crystal; space group; theory; result
NbSnSe2Te2; P2/m, #10; PBE+D3(BJ); electronic density of states near the Fermi level (within about 0.2 eV) 0.433 states/eV per atom
NaCl-type ScBi; -; rev-vdW-DF2; "electronic density of states near the Fermi level (within about 0.2 eV) 0.199 states/eV per atom; mean carrier speed at the Fermi energy 6.185 10⁵ m/s"